DFT (r2SCAN) run on niobium nitride NbN in P6̄m2, Zr_Nb (remark: not checked against measurements) finished: heat of solution of zirconium (references: bulk Zr and bulk Nb) = -0.26 eV
RPBE on r2SCAN geometries run on tantalum nitride TaN in P6̄m2, Inᵢ (remark: not checked against measurements; it pushes an atom of N off its site) finished: dissolution energy of In, referenced to bulk In = 14.32 eV
DFT (r2SCAN) run on iridium oxide IrO₂ in P4₂/mnm, La_Ir (remark: not checked against measurements) finished: heat of solution of lanthanum (references: bulk La and bulk Ir) = -3.66 eV
PBEsol on r2SCAN geometries run on titanium silicide Ti₅Si₃ in P6₃/mcm, Sb_Ti, the lowest of the inequivalent sites (remark: not checked against measurements) finished: heat of solution of antimony (references: bulk Sb and bulk Ti) = 2.52 eV
optB86b-vdW on r2SCAN geometries run on nickel silicide Ni₂Si in Pnma, Rh_Ni, the lowest of the inequivalent sites (remark: not checked against measurements) finished: heat of solution of rhodium (references: bulk Rh and bulk Ni) = -0.32 eV
DFT (r2SCAN) run on cobalt silicide CoSi in P2₁3, bromine trapped by the cobalt vacancy, Br next to 7 Si and 6 Co, including the vacancy's formation, Br taken from Br2 gas, removed Co referred to the pure element (remark: not checked against measurements) finished: solution energy E_sol excluding zero-point energy = 8.26 eV, heat of solution with zero-point correction = 8.28 eV
HSE06 on r2SCAN geometries run on an extra Sn atom in hydrogenated amorphous silicon carbonitride (SiCN:H) with 21% H, charge +4, Fermi level at mid-gap, mean over cells' lowest sites (remark: not checked against measurements; the glass is a bond-switching model; charge or spin leaves the guest in some cells; the guest binds to a flaw of the glass in some cells) finished: solution energy relative to a free Sn atom = 1.80 eV
PBEsol on r2SCAN geometries run on tantalum nitride Ta₂N in P3̄1m, Fe_N, the lowest of the inequivalent sites (remark: not checked against measurements) finished: E_sol(Fe) vs. bulk Fe and N₂ = 6.26 eV
r2SCAN+rVV10 run on amorphous silicon nitride with excess silicon and 13 at.% incorporated H (SiN:H, simulated as Si₅₂N₅₆H₁₆), one He atom, at one cell's lowest site, centred 2.15 Å from the nearest atom of the undisturbed glass, closest contact He to H 2.19 Å (remark: not checked against measurements; the glass is a bond-switching model) finished: binding energy of the dissolved species in the host (free gas as zero, negative if bound) = 0.00 eV, solution-energy zero-point correction ΔE_ZPE = 0.03 eV
RPBE on r2SCAN geometries run on zirconium carbide ZrC in Fm3̄m, Ir_C, rich limits set by the pure elements or spontaneous vacancies, ignoring other compounds (remark: not checked against measurements) finished: defect formation energy of dissolved Ir, Zr-rich chemical potentials, bulk Ir reference = 3.91 eV, defect formation energy of dissolved Ir, C-rich chemical potentials, bulk Ir reference = 4.79 eV
DFT (r2SCAN) run on palladium interstitial in amorphous Ta₄N, relaxed from the largest voids, mean over sites (remark: not checked against measurements; a learned potential made the glass) finished: E_sol (ref. bulk Pd) = -0.63 eV
optB86b-vdW on r2SCAN geometries run on Ni2Al3 in P-3m1, La on Al's site, the lowest of the inequivalent sites (remark: not checked against measurements) finished: heat of solution of lanthanum (references: bulk La and bulk Al) = 2.44 eV